First-principles data

## hexagonal GaInO3 (P63/mmc, No. 194), +1.6% biaxial strain in the (11-20) plane, other dimensions held
CAM-B3LYP results
calculated smallest direct gap: 6.308 eV
lab value: unstrained GaInO3 (β-Ga2O3 type, C2/m): band gap 3.3 eV (approximate)

## Sr2CaRuSe6 (I4/m)
SevenNet-0 (machine-learned potential) results
lowest optical phonon at the zone centre (negative if imaginary): 20.96 cm⁻¹

## CsN3 (R-3m, No. 166)
PBEsol results
shear modulus (Hill average): 2.50 GPa
Young's modulus (Hill average): 7.08 GPa
elastic constant C11: 16.73 GPa
elastic constant C12: 9.33 GPa
elastic constant C13: 12.70 GPa

## SnSi3 (P-3m1, No. 164), at 3 GPa
r²SCAN results
volume: 22.6 Å³ per atom